Calculated properties

Compound & Space group & Theory & Result \\
\hline
PtSeS & P3m1 & DFT (r2SCAN) & V/N 21.6 A^3/atom \\
CsSnBi & Imm2 & r2SCAN+rVV10 & formation energy -0.27 eV atom⁻¹ \\